When 400 nm thick Ga₂₀In₁₆N₃₆ with a doping level of 1E17/cm³ and containing Li-O centers is calculated with drift-diffusion with HSE06 capture coefficients and PBE+U band edges corrected to HSE06, the open-circuit voltage is 1.25 V.